Within r2SCAN, the Cu_Sn^× defect in Pd2CuSn (No. 123) (pure-element reservoirs, 32-atom supercell) is found to have a formation energy of 0.47 eV.

Within AM05, NbAl3 (Pm-3m) is found to have a mean density of states in a window of roughly ±0.4 eV centred on E_F of 0.544 states/eV per atom.

Ta substituting for Cd in stannite Cu2CdSiTe4 (I-42m) (20% Ta) was studied in r2SCAN, where its net magnetic moment of the simulation cell (spin only) equals 1 μB and its maximum atom-resolved spin moment equals 0.731 μB.

The (100) surface plane of Na2CN2 (No. 12) (11.8 Å thin film) was studied in HSE06, where its calculated band-gap energy equals 3.36 eV.